Simulation summary

formula; space group; case; functional; remark; adsorption energy per H atom (against ½ H2, negative if bound, without zero-point energy) [eV]
Rh; #225; isolated 1.1 nm thick (111) slab, 5 layers of atoms, upper face decorated with ordered hydrogen adatoms at an areal density of 8 nm⁻²; PBEsol on rescaled r²SCAN geometries; not checked against measurements; -0.74